* (010)-oriented Co₂MnSi₃ surface [Cmmm]: r2SCAN surface energy 1.40 J/m2
* cupric chromate (CuCrO₄) [Imma], (001) face: r2SCAN+U+rVV10 surface energy 0.34 J/m2